Calculated properties

[r2SCAN on r2SCAN+rVV10 geometries] clean Rh(111) surface, surface Rh atom (bonded to 9 Rh, and to N of the adsorbate; 0.3 Å above the adsorbate-free surface's top heavy atom; one of 4 alike) beside reacted Ta(NMe2)5 (split into C8H24N4Ta (on Rh) and C2H6N (on Rh)), θ = 1.01 nm⁻² (remark: other products may be lower): atoms-in-molecules (AIM) charge on Rh in the ground state = 0.01 e, Bader charge on core-ionised Rh, counting the hole's positive charge = -0.09 e, highest minus lowest initial-state Rh 3d5/2 core-level shift (CLS) among like atoms = 0.12 eV
[r2SCAN] Rh on Ru's site in amorphous Ru46W28N26, mean over sites (remark: a learned potential made the glass): Bader charge on the Rh atom = -0.16 e, Bader atomic volume of Rh = 14.4 Å3, local magnetic moment of Rh = 0.0 μB, NN distance around Rh = 2.05 Å